When PbZrO3(001) (Pbam) on top of GaSb(100) (F-43m) is calculated with r2SCAN+rVV10 with HSE06 band edges, the barrier height for holes going from the film to the substrate is -2.52 eV and the barrier height for electrons going from the substrate to the film is 0.395 eV.

We ran r2SCAN+rVV10 with HSE06 band edges on La2O2Te(103) (I4/mmm) on top of NaBr(110) (Fm-3m) and found that its barrier height for holes going from the film to the substrate is 2.97 eV and its barrier height for electrons going from the substrate to the film is 0.250 eV.

When BaTiO3(100) (Amm2) on top of BiOF(001) (P4/nmm) is calculated with r2SCAN+rVV10 with HSE06 band edges, the barrier height for holes going from the film to the substrate is 0.871 eV and the barrier height for electrons going from the substrate to the film is 0.183 eV.

We ran r2SCAN+rVV10 with HSE06 band edges on Ba2SnO4(001) (I4/mmm) on top of RuSb2(101) (Pnnm) and found that its barrier height for holes going from the film to the substrate is -2.57 eV and its barrier height for electrons going from the substrate to the film is 1.33 eV.

When Cs2SnCl6(111) (Fm-3m) on top of Cs2TeCl6(111) (Fm-3m) is calculated with r2SCAN+rVV10 with HSE06 band edges, the barrier height for holes going from the film to the substrate is -1.30 eV and the barrier height for electrons going from the substrate to the film is -0.574 eV.

When Pnma SrZnO2(001) on Pn-3m Cu2O(111) is calculated with r2SCAN+rVV10 with HSE06 band edges, the barrier height for holes going from the film to the substrate is -1.68 eV and the barrier height for electrons going from the substrate to the film is 0.219 eV.

When NaErS2(0001) (R-3m) on top of PbClF(001) (P4/nmm), lattice match 2 is calculated with r2SCAN+rVV10 with HSE06 band edges (remark: 4f levels left out), the barrier height for holes going from the film to the substrate is 3.87 eV and the barrier height for electrons going from the substrate to the film is 2.72 eV.

We ran r2SCAN+rVV10 with HSE06 band edges on BN(110) (F-43m) on top of MgTi2O5(001) (Cmcm) and found that its barrier height for holes going from the film to the substrate is 2.11 eV and its barrier height for electrons going from the substrate to the film is 3.45 eV.

When InN(11-20) (P63mc) on top of KH(110) (Fm-3m) is calculated with r2SCAN+rVV10 with HSE06 band edges, the barrier height for holes going from the film to the substrate is 1.58 eV and the barrier height for electrons going from the substrate to the film is -2.24 eV.

We ran r2SCAN+rVV10 with HSE06 band edges on Cmc21 Ge2ON2(110) on P63/mmc WSe2(0001) and found that its barrier height for holes going from the film to the substrate is -2.05 eV and its barrier height for electrons going from the substrate to the film is 0.998 eV.

When P63mc CdS(10-10) on P-31m PbSb2O6(10-11) is calculated with r2SCAN+rVV10 with HSE06 band edges, the barrier height for holes going from the film to the substrate is 0.743 eV and the barrier height for electrons going from the substrate to the film is -0.280 eV.

We ran r2SCAN+rVV10 with HSE06 band edges on Ba3Nb2O8(01-12) (R-3m) on top of RbNdSe2(0001) (R-3m) (remark: 4f levels left out) and found that its barrier height for holes going from the film to the substrate is -2.53 eV and its barrier height for electrons going from the substrate to the film is 1.15 eV.